DFT results

When Nb2FePtSn2 intermetallic [I-42d] is calculated with DFT-PBEsol, the calculated band gap E_g is 0.55 eV.

We ran r2SCAN+D3(BJ) on the titanium niobium iodide TiNbI6 [C2/m] and found that its mean atomic volume is 35.4 A^3/atom.

When a neutral Pd vacancy in PdCuIn4 intermetallic [I422] (24 atoms per supercell) is calculated with hybrid DFT (HSE06) (remark: doubtful), the average DOS within approximately ±0.4 eV of the Fermi level is 0.332 states/eV per atom.

When a (1 0 0) slab of BaRhPtIn2 intermetallic [P4/nmm] (d_slab = 9.3 Å) is calculated with optB88-vdW, the average DOS within approximately ±0.2 eV of the Fermi level is 0.423 states/eV per atom.